Simulation summary

compound, symmetry, functional, magnetization M [Bohr magnetons per atom]
Nb2CrB6, #191, rSCAN, 0.3